MgCrBO4 (Pnma, no. 62)
functional: r2SCAN+U
specific heat at constant volume at 298 K: 0.713 J g⁻¹ K⁻¹

Ba(IO3)2·H2O (C2/c, no. 15)
functional: r2SCAN meta-GGA
frequency of the strongest IR mode: 3581 cm⁻¹
absolute infrared intensity of the most intense band: 1627 km/mol
total IR intensity: 6715 km/mol
max. polar LO freq.: 3600 cm⁻¹

Sc4Ir7Si6 (Im-3m, no. 229)
functional: PBEsol with spin–orbit coupling
energy of the highest-frequency phonon mode: 51 meV

Rb3As (P63/mmc, no. 194), n-type carriers
functional: r2SCAN with spin–orbit coupling
remark: The undoped crystal's own electrons and holes change the coefficient by 10 μV/K or more up to 10¹⁸ per cm³ at 300 K, up to 10¹⁹ at 600 K and up to 10¹⁹ at 900 K, and the second set's often at heavier doping and lower temperature too. Those values hang on the gap, and on giving electrons and holes the same relaxation time. r2SCAN usually makes a gap too narrow. HSE06 gives these bands a gap of 0.39 eV
Seebeck coefficient α for a doping density of 1e+18/cm³ at 600 K: -146 μV K⁻¹
Seebeck coefficient α for a doping density of 1e+19/cm³ at 600 K: -136 μV K⁻¹
Seebeck coefficient α for a doping density of 1e+20/cm³ at 600 K: -60 μV K⁻¹

weberite-type Gd3NbO7 (C2221, no. 20)
functional: GGA-PBEsol
remark: without LO-TO splitting
highest phonon wavenumber at q = 0 (without LO–TO splitting): 829 cm⁻¹

rock-salt SrTe (Fm-3m, no. 225), n-type carriers
functional: HSE06 with spin–orbit coupling
Seebeck coefficient α for a doping density of 1e+18/cm³ at 600 K: -567 μV K⁻¹
Seebeck coefficient α for a doping density of 1e+19/cm³ at 600 K: -370 μV K⁻¹
Seebeck coefficient α for a doping density of 1e+20/cm³ at 600 K: -183 μV K⁻¹
Seebeck coefficient α for a doping density of 1e+21/cm³ at 600 K: -54 μV K⁻¹

Ba2SrIn2O6 (I4/mmm)
functional: r2SCAN meta-GGA
specific heat at constant volume at 298 K: 0.345 J g⁻¹ K⁻¹

SnNb3S6 (P6322)
functional: HSE06 with spin–orbit coupling
intrinsic Seebeck coefficient along the a axis at 300 K: 11 μV K⁻¹
intrinsic Seebeck coefficient along the a axis at 600 K: 22 μV K⁻¹
intrinsic Seebeck coefficient along the a axis at 900 K: 32 μV K⁻¹
Seebeck coefficient along c at zero doping and T = 300 K: 24 μV K⁻¹
Seebeck coefficient along c at zero doping and T = 600 K: 47 μV K⁻¹
Seebeck coefficient along c at zero doping and T = 900 K: 70 μV K⁻¹